At the PBEsol level, the tetragonal MgPd8 (110) surface (space group #139) (t_film = 11.7 Å) shows a vacuum work function of 5.11 eV.

At the HISS level, the cubic Cs2RbFeF6 (110) surface (space group #225) (t_film = 6.5 Å) shows a VBM depth below vacuum of 8.04 eV.

At the LDA level, the rhombohedral Sr2MgZn (11-20) surface (space group #160) (t_film = 9.5 Å) (remark: doubtful: it includes the strain energy of another functional's geometry) shows an E_surf of 0.55 J m⁻².

At the r²SCAN+SOC level, a neutral Sn vacancy (VSn) in monoclinic Ag2SnSb (space group #11) (32-atom host supercell) shows a N(E) within ~0.4 eV of EF of 0.355 states/eV per atom.